| compound | case | functional | remark | ⁶⁷Zn quadrupolar coupling constant C_Q [MHz] | EFG asymmetry parameter η |
|---|---|---|---|---|---|
| InGaZnO₄ (amorphous, quench rate = 270 K/ps) | Zn atom (bonded to 5 O at 2.02 to 2.21 Å), pristine structure from quench run 3 | DFT-r2SCAN | such values missed their lab check; a learned potential made the glass | 18.3 | 0.27 |